Calculated properties

Compound, Symmetry, Case, Method, DOS near E_F (about ±0.2 eV) [states/eV per atom]
VMgAs, "C2, monoclinic", on the lattice of VInAs, DFT (PBE), 0.852